HSE06 predicts that substitutional N at the O site in low-density amorphous InGaZnO4 (ρ = 4.75 g/cm³) (on a threefold-coordinated O site with Ga (1.86, 1.89 Å) and In (2.23 Å) neighbors in the pristine host) (remark: a learned potential made the glass; not checked against measurements, and a related check on crystals missed; one site in one model) has a ΔE for filling V_O with ½N2 (q = 0 → -1, EF = E_CBM, negative if favorable) of -0.39 eV and a ΔE for filling V_O with ½N2 (q = +2 → -1, EF = E_CBM, negative if favorable) of -0.88 eV.
transition-state theory on rev-vdW-DF2//r2SCAN+rVV10 gives the etch step (*O)2SiF2 + NH3(g) → (*O)SiF2(NH2) + *OH (NH3 breaking the Si-O back bond) on geminal-silanol-terminated α-quartz SiO2(0001) (9.7 OH nm⁻²) (computational cell spanning 1.44 nm² in the surface plane) (remark: r2SCAN+rVV10 missed its lab check on barriers; a higher saddle may lie on the way) a log10 of the rate of passage through the TS in s⁻¹ per free site from the gas-phase reactant at 1 Torr and 250 °C of -7.5, a log10 of the rate of passage through the TS in s⁻¹ per free site from the gas-phase reactant at 1 Torr and 600 °C of -4.0, a decadic logarithm of the barrier-crossing rate constant in s⁻¹ from the adsorbed state at 25 °C of -16.1, a decadic logarithm of the barrier-crossing rate constant in s⁻¹ from the adsorbed state at 250 °C of -4.5 and a decadic logarithm of the barrier-crossing rate constant in s⁻¹ from the adsorbed state at 600 °C of 1.6.